DFT results

r²SCAN run on NaCl (Fm-3m), cleavage on the (100) plane, cut between atomic planes 2.80 Å apart, with Na and Cl outermost on both sides finished: traction at a rigid opening displacement of 1.05 Å = 1.98 GPa, traction at a rigid opening displacement of 1.9 Å = 0.64 GPa, traction at a rigid opening displacement of 2.6 Å = 0.19 GPa, traction at a rigid opening displacement of 3.6 Å = 0.03 GPa